Computed values

## Ti2VO5 [C2/c, no. 15]
r2SCAN+U results
heat of formation: -3.04 eV atom⁻¹

## Pd3Au3Zn2Ga2Al2 [P-3m1, no. 164]
revTPSS results
heat of formation: -0.47 eV atom⁻¹

## Pd6Ga2Al5 [R-3m, no. 166]
r²SCAN results
heat of formation: -0.78 eV atom⁻¹

## CdZnPBr [I212121, no. 24]
r²SCAN results
heat of formation: -0.52 eV atom⁻¹

## Ca2Al6O11 [P42/mnm]
r²SCAN results
heat of formation: -3.29 eV atom⁻¹

## Cu3Te2Se [P-3m1, no. 164], nonmagnetic calculation
r²SCAN results
heat of formation: -0.12 eV atom⁻¹

## Dy2CF2 [P-3m1, no. 164]
r2SCAN+rVV10 results
heat of formation: -2.78 eV atom⁻¹

## Si5Se [Cmcm, no. 63]
r2SCAN+rVV10 results
heat of formation: -0.09 eV atom⁻¹

## Sc2Hf3ZrC4N2 [Pmma, no. 51]
r²SCAN results
heat of formation: -1.41 eV atom⁻¹

## BaPd [Cmcm, no. 63]
GGA-PBEsol results
heat of formation: -0.51 eV atom⁻¹

## Cs3MoO5 [Ibam]
r2SCAN+U results
heat of formation: -1.93 eV atom⁻¹

## Pb2TiS4 [Pbam, no. 55]
r2SCAN+rVV10 results
heat of formation: -0.98 eV atom⁻¹

## HfZrC2 [P4/mmm, no. 123]
r²SCAN results
heat of formation: -1.04 eV atom⁻¹

## LiLu2CuSe4 [P2/m, no. 10]
r2SCAN+rVV10 results
heat of formation: -1.63 eV atom⁻¹

## MoB2O6 [Pmn21, no. 31]
r2SCAN+U results
heat of formation: -2.27 eV atom⁻¹

## Al16GeAs15 [I-43m, no. 217]
r²SCAN results
heat of formation: -0.56 eV atom⁻¹